bismuth triazide (P-1, no. 2) was studied in AMSET without the carriers' screening of phonons (r²SCAN's bands fitted to HSE06's, with spin-orbit coupling), where its hole mobility at 900 K (AMSET) equals 1 cm²/Vs, its p-type PF_max (AMSET, 900 K) equals 1.3 μW/(cm K²), its p-type Seebeck coefficient S (10¹⁹ cm⁻³, 900 K, AMSET) equals 474 uV/K, its figure of merit zT at 900 K and optimal hole doping, using an assumed value of κ_l equals 0.11, its hole drift mobility along the second-best axis at T = 900 K from AMSET equals 1 cm²/Vs and its inverse hole lifetime due to polar phonons in the impurity-free crystal at 900 K equals 1249.1 per ps.